{"compound": "RbIrSe2", "space_group": "P-3m1", "method": "DFT (PBEsol)", "mean atomic volume [Å3/atom]": 24}
{"compound": "SrCaPt3Zn", "space_group": "R3m", "system": "-0.75% uniaxial strain along [1-100]", "method": "r2SCAN meta-GGA", "mean atomic volume [Å3/atom]": 19}
{"compound": "CuGaZn", "space_group": "P4/nmm", "method": "r2SCAN meta-GGA", "mean atomic volume [Å3/atom]": 16}
{"compound": "Ta2VC3", "space_group": "P4/nmm", "method": "r²SCAN+SOC", "mean atomic volume [Å3/atom]": 11}
{"compound": "TiCo4Pt", "space_group": "F-43m", "method": "EAM (force field)", "mean atomic volume [Å3/atom]": 13}
{"compound": "RuN2", "space_group": "Pnnm", "method": "HSE06 hybrid DFT", "mean atomic volume [Å3/atom]": 9}
{"compound": "LaCr2Si2C", "space_group": "P4/mmm", "method": "r2SCAN meta-GGA", "mean atomic volume [Å3/atom]": 14}
{"compound": "MgScGe2", "space_group": "P4/mmm", "method": "MACE-MPA-0 (machine-learned potential)", "mean atomic volume [Å3/atom]": 19}
{"compound": "CsRb2BiF6", "space_group": "R3", "method": "r2SCAN meta-GGA", "mean atomic volume [Å3/atom]": 23}
{"compound": "YCu4Ga", "space_group": "Cmmm", "method": "DFT-LDA", "mean atomic volume [Å3/atom]": 14}
{"compound": "Y6Ge3Se2S", "space_group": "C2/m", "method": "HISS", "mean atomic volume [Å3/atom]": 25}
{"compound": "BaZnGe3", "space_group": "I4mm", "method": "DFT-LDA", "mean atomic volume [Å3/atom]": 21}
{"compound": "ordered In0.25Ga0.75Sb0.5As0.5", "space_group": "R3m", "method": "DFT-LDA", "mean atomic volume [Å3/atom]": 26}
{"compound": "Sn3S5Se", "space_group": "P31m", "system": "+0.75% biaxial strain in the (0001) plane", "method": "rVV10", "mean atomic volume [Å3/atom]": 24}
{"compound": "ZrAu2Al", "space_group": "Fm-3m", "method": "r2SCAN meta-GGA", "mean atomic volume [Å3/atom]": 18}
{"compound": "HfNi2Ge", "space_group": "P63/mmc", "method": "DFT-LDA", "mean atomic volume [Å3/atom]": 13}